Si0.5Ge0.5(100)-(2×1), with one F on each dimer atom, etch step (*Ge)2(*GeF)SiF + F2(g) → (*Ge)(*GeF)SiF2 + *GeF (F2 breaking the Si-Ge back bond), at the Si that starts bonded to F at 1.59, Ge at 2.38, Ge at 2.38 and Ge at 2.46 Å, whose 2.38 Å bond breaks, 1.22 nm² cell by r2SCAN+rVV10 (remark: one random arrangement of the alloy) -> ΔE_ZPE for forming the product from the separated reactants 0.06 eV
(101) surface of α-cristobalite SiO2 with 4.9 Q³ silanols per nm², reaction O-SiH2(NEt2)* + O → O-SiH2(NEtCHMe)* + OH (hydrogen abstraction by a radical; following O-H* + SiH2(NEt2)2 → O-SiH2(NEt2)* + HNEt2; the grafted Si is bonded to one O of the surface), 1.63 nm² cell by r2SCAN+rVV10 -> vibrational zero-point energy of the separated products relative to the separated reactants -0.14 eV
amorphous Si3N4 with 4.3 NH2 and 4.3 NH per nm², etch step (*N)2(*NH)Si(NH2) + HF(g) + NH3(g) → (*N)(*NH)SiF(NH2) + *NH + NH3(g) (HF breaking the Si-N back bond (to *N), with NH3 as the proton's relay), at the Si that starts bonded to N at 1.71, N at 1.71, N at 1.81 and N at 1.85 Å, whose 1.81 Å bond breaks, 1.16 nm² cell by r2SCAN+rVV10 (remark: its edge-sharing tetrahedra may be unusually reactive; one patch of a glass that a learned potential made; one site of one small amorphous model; the surface is metastable, as it has a lower form) -> vibrational zero-point energy of the separated products relative to that of the separated reactants 0.16 eV